First-principles data

Calculations on a hydrogen–scandium defect pair (H_i–Sc_Hf) in monoclinic HfO2 (P21/c, no. 14) (net spin 1 μB at charge +1 and 0 μB at charge 0) with HISS + one-dimensional multiphonon theory with HSE06 coupling (remark: the host also self-traps holes; from an extrapolated curve; near or past the s-wave limit, so it only shows fast capture; such values missed their lab check badly, and real capture can be far faster) yield a direct multiphonon capture cross-section at 300 K (hole capture at charge 0) of 2e-14 cm².